Calculated properties

SiH3CH3* → SiH2CH3* + H* on Ni/Si-terminated NiSi(111) with 2.6 preadsorbed PF3 per nm², 1.16 nm² cell by harmonic transition-state theory on rev-vdW-DF2 (remark: this method missed its lab check on clean surfaces' barriers) → log10 of the forward rate constant in s⁻¹ (200 °C) 6.9, log10 of the forward rate constant in s⁻¹ (300 °C) 7.7, log10 of the forward rate constant in s⁻¹ (400 °C) 8.3, log10 of the reaction probability per collision from the gas (300 °C, if the layer doesn't block it) -4.8
transition state at which Si2H6 silylates Mo(N(CH3)2)4 in the gas phase, yielding Mo(N(CH3)2)3(SiH3) + SiH3N(CH3)2, triplet path by ωB97X-V → Si-N distance (forming bond) 1.93 Å, Si-N Mayer bond order (forming bond) 0.63
amorphous indium gallium zinc oxide with an atomic ratio of In:Ga:Zn = 2:3:1, O atom (neighbours In at 2.05 Å (which has 5 O), In at 2.16 Å (5 O), In at 2.17 Å (6 O)), defect-free, quenched sample 8, 1 eV broadening, energy scale calibrated to ZnO's measured peak by r2SCAN with half a core hole (remark: such values missed their lab check; a learned potential made the glass) → onset of the O K-edge absorption (where the cross-section reaches 0.25 Mb) 531.09 eV, centroid of the O K-edge absorption (over 528 to 548 eV) 537.98 eV, peak energy of the O K-edge absorption (1st of 3 peaks) 532.7 eV, peak energy of the O K-edge absorption (2nd of 3 peaks) 538.3 eV, peak energy of the O K-edge absorption (3rd of 3 peaks) 540.3 eV
amorphous indium gallium oxide with an atomic In:Ga ratio of 1:5, In atom (bonded to 5 O; 3.45 Å from the defect) at an O vacancy (charge 0; the missing O was bonded to 3 Ga; nearest metals Ga at 1.5 Å, Ga at 1.6 Å, Ga at 2.3 Å, In at 3.5 Å and Ga at 3.7 Å) by r2SCAN (remark: such values missed their lab check, which had only other elements; a learned potential made the glass) → quadrupole coupling C_Q of ¹¹⁵In 234 MHz, field-gradient asymmetry η 0.61
second transition state in the aqueous cleavage of the Si-O bond of SiF3-OHf(OH)3 (a cluster model of a silicate of Hf) by acid hydrolysis with H3O⁺, 3 further explicit waters, etchant at 1 mol/L, associative path; at this point: 2 H transfers by ωB97M-V/SMD//B3LYP-D4 → Si-O Wiberg bond order (bond to the leaving group) 0.66, intrinsic atomic orbital charge on the central Si 1.99 e, intrinsic atomic orbital charge on the leaving O -0.90 e
CdTe (F-43m), Ag_i at the Cd-terminated core of the 30° Shockley partial, Burgers vector 1/6⟨112⟩, line along ⟨110⟩, glide plane (111), core structure: glide set, unreconstructed, one defect per 18.5 Å of line by HSE06 on r2SCAN geometries (remark: the same calculation in r2SCAN missed its lab check in Si; only the best place tried, as it's hardly bound or is repelled; includes the potential of a charged line, which depends on the cell) → binding energy to the dislocation (positive if they attract, charge +1) -0.18 eV
BAs (F-43m), substitutional In on the B site at the B-core 90° Shockley partial, Burgers vector 1/6⟨112⟩, line along ⟨110⟩, glide plane (111), core structure: glide set, with the double-period reconstruction, one defect per 13.5 Å of line by HSE06 on r2SCAN geometries (remark: the same calculation in r2SCAN missed its lab check in Si) → binding energy to the dislocation (positive if they attract, charge 0) 1.49 eV
one excess Ti atom in hydrogenated a-SiCN at 39 at.% H, charge +1, mean over cells by PBEsol on r2SCAN geometries (remark: not checked against measurements; the glass is a bond-switching model; an electronic state is unsure; a lower path may be missing; a saddle is unconfirmed) → barrier to migrate 10 Å from its lowest site 3.26 eV
the gas-phase dissociative electron attachment e⁻ + Ti(OMe)4(NHMe2) → Ti(OMe)4⁻ + HNMe2 by B2GP-PLYP-D3(BJ)//ωB97X-D3(BJ) (remark: not checked against measurements) → thermochemical threshold energy at 0 K 0.48 eV
w-AlN, Ca_Al-Zn_Al pair, charge 0, spin 1, about C1 symmetry, nucleus: N with 2 Al at 1.86 Å, 1 Zn at 2.04 Å and 1 Ca at 2.20 Å, 3.8 Å from the atom with the most spin by HSE06 → net p spin on the atom (in its PAW sphere) 0.475 electrons
amorphous indium gallium zinc oxide with an atomic ratio of In:Ga:Zn = 5:1:6, O atom (bonded to 4 In; 3.20 Å from the defect) at an O vacancy with one H 2.1 Å away (charge -1; as H on metal; the missing O was bonded to 2 In and 2 Zn; the metals nearest to the vacant site are In at 1.4 Å, Zn at 2.2 Å, Zn at 2.6 Å, Zn at 2.7 Å and In at 2.7 Å) by r2SCAN (remark: not checked against measurements; a learned potential made the glass; the structure isn't a minimum in HSE06; it may ionize in a larger cell; metals trap two of the electrons, and in HSE06 such forms are almost never as stable as charge +1; without the cell's charged background, about 0.2 eV higher per unit of positive charge; with the core hole its sign may differ) → initial-state O 1s binding-energy shift (relative to its element's mean in the defect-free film) 0.02 eV, initial-state O 1s binding-energy shift (relative to the same atom without the defect) 0.05 eV
interstitial H near the interface of amorphous Y2O3 on amorphous SiO2, 1.3 Å into the amorphous SiO2 from interface 1, bonded to 1 O at charge +1, bonded to 1 Si at charge -1 by HSE06 (remark: one site in one model; includes a wider rearrangement of the stack; not converged with the cell's size; this method missed its lab check; includes rebonding) → mass-weighted displacement ΔQ between the charge states (+1/-1) 18.6 amu^½ Å
beta-Ga2O3 (C2/m), Fe_Ga-Mg_Ga pair, in its lowest form at each charge by r2SCAN (remark: the supercell may bias an open shell's anisotropy; not checked against measurements) → slope of the formation energy with tensile biaxial strain in the (001) plane (charge +1, Fermi level at the valence band top) 24 meV/%, slope of the formation energy with tensile strain under uniaxial stress along [100] (charge +1, Fermi level at the valence band top) 13 meV/%
C2H6/β-Si3N4(0001) adsorption system, bare surface, coverage 0.67 per nm², intact by r2SCAN+rVV10 (remark: the surface is metastable, as it has a lower form; at best metastable, as a reacted form is lower in r2SCAN+rVV10) → shortest bond from adsorbate H to surface Si 1.89 Å, largest change in C-H bond length on adsorption 0.041 Å, largest change in C-C bond length on adsorption -0.008 Å
amorphous In-Ga-Zn oxide (In:Ga:Zn = 4:1:1), random O atom, defect-free by r2SCAN with a full core hole (remark: such values missed their lab check; a learned potential made the glass) → centroid of the O K-edge absorption (over 528 to 548 eV, with 1 eV broadening, calibrated to ZnO's measured peak, mean over the 3 sites where it's bonded to 2 In and 2 Zn) 538.36 eV, centroid of the O K-edge absorption (over 528 to 548 eV, with 1 eV broadening, calibrated to ZnO's measured peak, mean over the 6 sites where it's bonded to 3 In) 538.09 eV, centroid of the O K-edge absorption (over 528 to 548 eV, with 1 eV broadening, calibrated to ZnO's measured peak, mean over the 4 sites where it's bonded to 3 In and 1 Ga) 538.49 eV, centroid of the O K-edge absorption (over 528 to 548 eV, with 1 eV broadening, calibrated to ZnO's measured peak, mean over the 12 sites where it's bonded to 3 In and 1 Zn) 538.25 eV, centroid of the O K-edge absorption (over 528 to 548 eV, with 1 eV broadening, calibrated to ZnO's measured peak, mean over the 8 sites where it's bonded to 4 In) 538.12 eV, centroid of the O K-edge absorption (over 528 to 548 eV, with 1 eV broadening, calibrated to ZnO's measured peak, mean over the 3 sites where it's bonded to 1 In, 1 Ga and 1 Zn) 538.66 eV
As_2O≡Ga• centre near the interface of Al2O3 on cation-terminated In0.5Ga0.5As(001), 0.5 Å into the In0.5Ga0.5As from interface 1, the upper cation-terminated (001) face of In0.5Ga0.5As against Al2O3, total charge 0, reaction: Ga• + HF → Ga-F + H by r2SCAN (remark: one path at one site in one model; the released atom ends up bonded, not free; an end point may not be fully relaxed; more than one step, with one saddle converged; not checked against measurements) → energy of the transition state relative to the neutral dangling bond alone and HF in the gas 0.18 eV